Computed values

Mg3BN3 (space group P4/mmm), +1.2% uniaxial strain along [001] by PBEsol → lowest optical phonon frequency at Γ (imaginary shown as negative) 146.1 cm^-1, directionally averaged lattice thermal conductivity κL at 300 K 15.54 W m⁻¹ K⁻¹, in-plane (⊥ c) lattice thermal conductivity at 300 K 17.79 W m⁻¹ K⁻¹, directionally averaged lattice thermal conductivity at 300 K without isotope scattering 15.98 W m⁻¹ K⁻¹
SrAlSi (space group I41md, #109) by PET-MAD-S 1.6 (machine-learned potential) → ΔEf -0.45 eV per atom